DFT results

According to hybrid DFT (HSE06), the Ge_Si-F_i associate in alpha-quartz silicon dioxide (P3221, #154) (minimum-energy configuration at every charge state) (remark: not checked against measurements) has a change in defect formation energy at -1.5% volumetric strain under hydrostatic deformation, charge state -1, Fermi level at the VBM of 80 meV, a change in defect formation energy at +1.5% volumetric strain under hydrostatic deformation, charge state -1, Fermi level at the VBM of -81 meV, a change in defect formation energy at -2% biaxial strain in the (001) plane for charge state -1, with the Fermi level at the VBM of 279 meV, a ΔE_form (-1% strain, uniaxial stress ∥ [100], q = -1, EF at VBM, most stable orientation) of 45 meV and a ΔE_form (+1% strain, uniaxial stress ∥ [100], q = -1, EF at VBM, most stable orientation) of -92 meV. At the hybrid DFT (HSE06) level, the Ga_Hf-Si_Hf associate in hafnium zirconate (Pc, #7) (ordered alloy, lowest-energy configuration for each charge state) (remark: not checked against measurements) shows a change in defect formation energy at -1.5% volumetric strain under hydrostatic deformation, charge state -1, Fermi level at the VBM of 55 meV, a change in defect formation energy at +1.5% volumetric strain under hydrostatic deformation, charge state -1, Fermi level at the VBM of -74 meV, a change in defect formation energy at -2% biaxial strain in the (001) plane for charge state -1, with the Fermi level at the VBM of 112 meV, a change in defect formation energy at +2% biaxial strain in the (001) plane for charge state -1, with the Fermi level at the VBM of -378 meV, a ΔE^f (q = -1, EF = Ev, σ ∥ [100], ε = -1%) of 77 meV and a ΔE^f (q = -1, EF = Ev, σ ∥ [100], ε = +1%) of -104 meV. At the hybrid DFT (HSE06) level, the Ti_Hf-Y_Hf associate in monoclinic hafnium dioxide (P21/c, #14) (minimum-energy configuration at every charge state) (remark: not checked against measurements) shows a change in defect formation energy at -1.5% volumetric strain under hydrostatic deformation, charge state -1, Fermi level at the VBM of 60 meV, a change in defect formation energy at +1.5% volumetric strain under hydrostatic deformation, charge state -1, Fermi level at the VBM of -55 meV, a change in defect formation energy at -2% biaxial strain in the (001) plane for charge state -1, with the Fermi level at the VBM of 65 meV, a change in defect formation energy at +2% biaxial strain in the (001) plane for charge state -1, with the Fermi level at the VBM of -74 meV, a ΔE^f (q = -1, EF = Ev, σ ∥ [100], ε = -1%) of 50 meV and a ΔE^f (q = -1, EF = Ev, σ ∥ [100], ε = +1%) of -50 meV. At the hybrid DFT (HSE06) level, the Si_C-Ti_Si associate in 4H-carborundum (minimum-energy configuration at every charge state) (remark: not checked against measurements) shows a change in defect formation energy at -1.5% volumetric strain under hydrostatic deformation, charge state +1, Fermi level at the VBM of 390 meV, a change in defect formation energy at +1.5% volumetric strain under hydrostatic deformation, charge state +1, Fermi level at the VBM of -381 meV, a change in defect formation energy at -2% biaxial strain in the (001) plane for charge state +1, with the Fermi level at the VBM of 1473 meV, a change in defect formation energy at +2% biaxial strain in the (001) plane for charge state +1, with the Fermi level at the VBM of -1225 meV, a ΔE_form (-1% strain, uniaxial stress ∥ [100], q = +1, EF at VBM, most stable orientation) of 333 meV and a ΔE_form (+1% strain, uniaxial stress ∥ [100], q = +1, EF at VBM, most stable orientation) of -234 meV. At the hybrid DFT (HSE06) level, the Al_Si-Cr_i associate in c-elemental silicon (minimum-energy configuration at every charge state) shows a ΔEf (q = 0) at a hydrostatic volume change ΔV/V0 = -1.5% of 119 meV, a ΔEf (q = 0) at a hydrostatic volume change ΔV/V0 = +1.5% of -116 meV, a formation energy shift for q = 0 under -2% in-plane biaxial strain on (001), energetically preferred orientation of 193 meV, a formation energy shift for q = 0 under +2% in-plane biaxial strain on (001), energetically preferred orientation of -200 meV, a strain-induced shift in formation energy for the lowest-energy defect orientation, uniaxial stress along [110], -1% strain, q = 0 of 38 meV and a strain-induced shift in formation energy for the lowest-energy defect orientation, uniaxial stress along [110], +1% strain, q = 0 of -53 meV. According to hybrid DFT (HSE06), the Be_Ga-F_N associate in wurtzite gallium(III) nitride (P63mc, #186) (minimum-energy configuration at every charge state) (remark: not checked against measurements) has a change in defect formation energy at -1.5% volumetric strain under hydrostatic deformation, charge state +1, Fermi level at the VBM of -29 meV, a change in defect formation energy at +1.5% volumetric strain under hydrostatic deformation, charge state +1, Fermi level at the VBM of 21 meV, a change in defect formation energy at -2% biaxial strain in the (001) plane for charge state +1, with the Fermi level at the VBM of 36 meV, a change in defect formation energy at +2% biaxial strain in the (001) plane for charge state +1, with the Fermi level at the VBM of 31 meV, a ΔE_form (-1% strain, uniaxial stress ∥ [100], q = +1, EF at VBM, most stable orientation) of 10 meV and a ΔE_form (+1% strain, uniaxial stress ∥ [100], q = +1, EF at VBM, most stable orientation) of 2 meV. According to hybrid DFT (HSE06), the F_O-Hf_La associate in hexagonal lanthanum(III) oxide (P-3m1, #164) (minimum-energy configuration at every charge state) (remark: the supercell may bias an open shell's anisotropy; unreliable, as a carrier is only weakly bound; not checked against measurements) has a change in defect formation energy at -1.5% volumetric strain under hydrostatic deformation, charge state +1, Fermi level at the VBM of -20 meV, a change in defect formation energy at +1.5% volumetric strain under hydrostatic deformation, charge state +1, Fermi level at the VBM of 1 meV, a change in defect formation energy at -2% biaxial strain in the (001) plane for charge state +1, with the Fermi level at the VBM of -48 meV, a change in defect formation energy at +2% biaxial strain in the (001) plane for charge state +1, with the Fermi level at the VBM of 96 meV, a ΔE_form (-1% strain, uniaxial stress ∥ [100], q = +1, EF at VBM, most stable orientation) of -9 meV and a ΔE_form (+1% strain, uniaxial stress ∥ [100], q = +1, EF at VBM, most stable orientation) of -37 meV.